DFT results

* cubic BaIn<sub>2</sub>O<sub>4</sub> (No. 227): PBEsol+D3 (remark: doubtful: it includes the strain energy of another functional's geometry) formation energy -2.1 eV per atom